With HSE06, we obtain for Nb4VN5 (space group Amm2) a N(E) within ~0.2 eV of EF of 0.039 states/eV per atom.
With PBEsol+D3, we obtain for BiCa2Br (space group R-3m) a calculated min. direct gap of 0.603 eV.